Simulation summary

r2SCAN ΔSCF gives an In atom (with a share of the trapped electrons; neighbours O at 2.09, 2.15 and 2.32 Å; nearest metal In at 2.85 Å; 3.81 Å from the defect) at interstitial H (charge -1; as a hydroxyl; nearest metals In at 2.5 Å, In at 2.5 Å, In at 2.6 Å, In at 2.8 Å and In at 3.2 Å) in amorphous In-Ga-O with In:Ga = 3:1 (remark: not checked against measurements; a learned potential made the glass; metals trap two of the electrons, and in HSE06 such forms are almost never as stable as charge +1; includes a lasting rearrangement of the glass; without the cell's charged background, about 0.2 eV higher per unit of positive charge) an In 3d XPS binding energy shift vs. the mean over In atoms in the defect-free film of -0.13 eV.
LAK ΔSCF on r2SCAN geometries gives an In atom (neighbours O at 2.04, 2.07, 2.12, 2.28 and 2.45 Å; nearest metal In at 3.19 Å; 2.77 Å from the defect) at interstitial H (charge +1; as a hydroxyl; nearest metals Zn at 2.5 Å, Zn at 2.6 Å, In at 2.8 Å, In at 2.8 Å and In at 3.2 Å) in amorphous InGaZnO_x (In/Ga/Zn molar ratio 2/1/2) (remark: not checked against measurements; a learned potential made the glass; includes a lasting rearrangement of the glass; without the cell's charged background, about 0.2 eV higher per unit of positive charge) an In 3d XPS binding energy shift vs. the mean over In atoms in the defect-free film of 0.67 eV.
r2SCAN ΔSCF gives an In atom (neighbours O at 2.04, 2.09, 2.12 and 2.12 Å; nearest metal In at 3.10 Å; 3.42 Å from the defect) at interstitial H (charge +1; as a hydroxyl; nearest metals In at 2.6 Å, In at 2.6 Å, In at 2.6 Å, In at 2.7 Å and In at 2.8 Å) in non-crystalline In$_{2}$O$_{3}$ (remark: not checked against measurements; a learned potential made the glass; without the cell's charged background, about 0.2 eV higher per unit of positive charge) an In 3d XPS binding energy shift vs. the mean over In atoms in the defect-free film of 0.41 eV.
LAK ΔSCF on r2SCAN geometries predicts that an In atom (with a share of the trapped electrons; neighbours O at 2.17, 2.20, 2.23 and 2.37 Å; nearest metal In at 2.81 Å; 2.63 Å from the defect) at interstitial H (charge -1; as a hydroxyl; nearest metals In at 2.6 Å, In at 2.6 Å, In at 2.7 Å, Ga at 3.1 Å and In at 3.1 Å) in amorphous InGaZnO_x (In/Ga/Zn molar ratio 4/1/1) (remark: not checked against measurements; a learned potential made the glass; metals trap two of the electrons, and in HSE06 such forms are almost never as stable as charge +1; includes a lasting rearrangement of the glass; without the cell's charged background, about 0.2 eV higher per unit of positive charge) has an In 3d XPS binding energy shift vs. the mean over In atoms in the defect-free film of 0.41 eV.
HSE06 ΔSCF on r2SCAN geometries gives an In atom (neighbours O at 2.08, 2.11, 2.27, 2.28, 2.28 and 2.39 Å; nearest metal Zn at 3.12 Å; 3.11 Å from the defect) at interstitial H (charge +1; as a hydroxyl; nearest metals Zn at 2.5 Å, In at 2.6 Å, In at 2.6 Å, In at 2.7 Å and In at 3.1 Å) in amorphous In-Zn-O with In:Zn = 1:1 (remark: not checked against measurements; a learned potential made the glass; includes a lasting rearrangement of the glass; without the cell's charged background, about 0.2 eV higher per unit of positive charge) an In 3d XPS binding energy shift vs. the mean over In atoms in the defect-free film of 0.31 eV.
r2SCAN ΔSCF gives an In atom (neighbours O at 2.13, 2.14, 2.17, 2.18, 2.19 and 2.23 Å; nearest metal Zn at 2.87 Å) in amorphous In-Zn-O with In:Zn = 1:5 (defect-free, quenched sample 3) (remark: not checked against measurements; a learned potential made the glass) an In 3d XPS binding energy shift vs. the mean over In atoms in the defect-free film of -0.52 eV.